We ran r²SCAN+D3(BJ)-ATM on the (100) orthorhombic Ga2AlSb3 surface (Cmc21) (d_slab = 19.4 Å) and found that its ionization energy is 4.78 eV.
We ran PET-OMAD-S (machine-learned potential) on LaBiTe (Pnma) and found that its formation energy is -1.06 eV per atom.
We ran PBEsol on the (110) tetragonal W8Mo surface (I4/mmm) (d_slab = 6.7 Å) and found that its surface energy is 3.65 J/m².
When the (100) tetragonal BaAuZn2Si surface (I4mm) (d_slab = 8.8 Å) is calculated with LDA, the work function is 3.71 eV.
We ran PET-OMAD-S (machine-learned potential) on monoclinic Mg2Zn2SnHg3Te8 (C2) and found that its volume is 33.6 Å³ per atom.
We ran AM05 on the (100) tetragonal Cs2SnBr4I2 surface (I4/mmm) (d_slab = 15.9 Å) and found that its ionization energy is 6.11 eV.
When the (10-10) trigonal Y3Ag2Al surface (P-3m1) (d_slab = 8.7 Å) is calculated with PBEsol, the density of states within about 0.2 eV of the Fermi level is 0.853 states/eV per atom.
We ran rev-vdW-DF2 on a neutral tin vacancy in cubic TiMnRhSn (F-43m) (pure-element reservoirs, 32-atom supercell) (remark: doubtful: it includes the strain energy of another functional's geometry) and found that its formation energy is 3.77 eV.